Computed values

Formula	Space group	Theory	Result
PbGe4Si	#156	MACE-MPA-0 (machine-learned potential)	formation energy 0.15 eV per atom
TaMoSi2As2	P4mm	HISS	theoretical band gap 0.00 eV